DFT results

r2SCAN gives LaRhGe2 (Immm) an interband ε_2 at 3 eV of 14 and an interband ε_2 at 5 eV of 12. r2SCAN predicts that Sr2AgZn (P21/m) has an unscreened plasma frequency of 3.67 eV, an RMS Fermi velocity of 5.01 ×10⁵ m/s, an electrical resistivity times electron MFP of 20.6 ×10⁻¹⁶ Ω m², a lowest Drude plasma frequency of 2.82 eV, a maximum Drude plasma frequency of 4.55 eV and a ρ × λ (best axis) of 14.7 ×10⁻¹⁶ Ω m². r2SCAN gives La4Ni3Ge8 (Pmm2) a formation energy per atom of -0.78 eV/atom. r2SCAN+U gives GaCrWO6 (P4_2nm) an energy above hull (E_hull) of 17 meV/atom and a mass per unit volume of 7.14 g/cc.